Calculated properties

HSE06 predicts that Mn on the Zr site in monoclinic ZrO$_{2}$ (P2$_{1}$/c) (charge -2, spin 5/2, about C1 symmetry) has an integrated spin density summed over all Mn sites of 4.66 electrons, an integrated spin density summed over all O sites of 0.29 electrons and an integrated spin density summed over all Zr sites of 0.04 electrons.

DD-PBE0 on HSE06 geometries predicts that Mn on Ti's site in tetragonal SrTiO3 (I4/mcm) (charge 0, spin 3/2, about C1 symmetry) (remark: some of the distortion may be the host's own; its structure isn't quite that of the measured centre) has an integrated spin density summed over all Mn sites of 2.81 electrons, an integrated spin density summed over all O sites of 0.17 electrons, an integrated spin density summed over all Sr sites of 0.01 electrons and an integrated spin density summed over all Ti sites of 0.01 electrons.